rhombohedral HfTa$_{2}$MoO$_{6}$ in R3, #146 by r²SCAN+D3(BJ) (remark: doubtful: it includes the strain energy of another functional's geometry) → enthalpy of formation -2.35 eV per atom
triclinic Ag$_{4}$Zn$_{2}$Si$_{2}$Se$_{3}$S$_{5}$ in P1, #1 by PET-OMat-S+D3(BJ) (machine-learned potential) → polycrystalline shear modulus in the Voigt-Reuss-Hill approximation 17.92 GPa, E$_{VRH}$ 49.07 GPa, highest Γ-point phonon frequency of the simulation cell 510.7 1/cm, energy of mixing ΔE$_{mix}$ (reference states: Ag$_{2}$ZnSiS$_{4}$ and Ag$_{2}$ZnSiSe$_{4}$, both in space group Pmn21) -0.165 meV/atom, Poisson's ratio (Voigt–Reuss–Hill average) 0.369, polycrystalline longitudinal sound velocity 4.212 km s⁻¹
trigonal In$_{2}$B$_{2}$AsP$_{3}$ in P3m1, #156 by PET-OMAD-S (machine-learned potential) → lowest zone-centre optic mode frequency (negative when imaginary) -33.15 1/cm
V3B4 in Immm, -2% uniaxial strain along [100] by DFT-r2SCAN → lowest zone-centre optic mode frequency (negative when imaginary) 253.8 1/cm
tetragonal MgHgSn$_{2}$As$_{4}$ in I$\bar{4}$, #82 by vdW-DF3-opt2 → energy of mixing ΔE$_{mix}$ (reference states: HgSnAs$_{2}$ and MgSnAs$_{2}$, both in space group I$\bar{4}$2d) 2.531 meV/atom
tetragonal PdIn$_{2}$ in I4/mcm, #140, -1.6% (100) biaxial strain by MS0 → near-Fermi-level density of states (DOS, window half-width ≈ 0.2 eV) 0.370 states/eV per atom
Ti3TaGe2 in P-3m1 by DFT-r2SCAN → basal-plane resistivity due to electron-phonon scattering at 300 K 74.66 micro-ohm cm, ρ$_{c}$ (phonon-limited, 300 K) 27.81 micro-ohm cm, electron-phonon coupling constant λ 0.403, electron mean free path λ (300 K) 3.889 nm
tetragonal Ni$_{6}$AlAs in P4/mmm, #123 by DFT-r2SCAN → enthalpy of formation -0.30 eV per atom
tetragonal LaNiGa$_{3}$ in I4mm, #107 by DFT-r2SCAN → enthalpy of formation -0.67 eV per atom
KNbS3 in R-3 by DFT (LDA) (remark: doubtful: it includes the strain energy of another functional's geometry) → enthalpy of formation -1.16 eV per atom
tetragonal Be$_{2}$Hg$_{2}$ZnS$_{5}$ in I$\bar{4}$m2, #119, -1.2% axial strain in the [110] direction by PET-MAD-S 1.6 (machine-learned potential) → volume per atom 19.5 Å³ per atom
YSeO3F in P21/m, +0.75% uniaxial strain along [100] by DFT-HSE06 → calculated band-gap energy 5.50 eV
tetragonal Al$_{2}$AsSb in P$\bar{4}$m2, #115, +2.4% (001) biaxial strain by DFT-PBEsol (remark: without LO-TO splitting) → ω$_{max}$(Γ) 341 1/cm
Cd2Hg4STe5 in P3m1, +1% uniaxial strain along [1-100] by SOGGA → strain-induced change in total energy 0.267 meV/atom, longitudinal stress in uniaxial tension (+) or compression (−) 0.327 GPa
monoclinic BaPbZnO$_{2}$Br$_{2}$ in Cm, #8 by r²SCAN+rVV10 → enthalpy of formation -1.97 eV per atom
orthorhombic VTaP$_{2}$ in Imm2, #44 by DFT-HSE06 → near-Fermi-level density of states (DOS, window half-width ≈ 0.2 eV) 0.146 states/eV per atom